Computed values

| Formula | Case | Functional | Remark | E_TS − E(separated reactants) [eV] | ΔE‡_rev [eV] |
|---|---|---|---|---|---|
| α-cristobalite SiO2(101) with 4.9 single silanols per nm² | reaction O-InMe2* + O3 → O-InMe(OOOMe)* (oxidant's insertion; following O-H* + InMe3 → O-InMe2* + CH4; the grafted In is bonded to one O and one OH of the surface), 1.63 nm² cell | rev-vdW-DF2//r²SCAN+rVV10 | not checked against measurements; one determinant describes ozone poorly | -0.25 | 2.14 |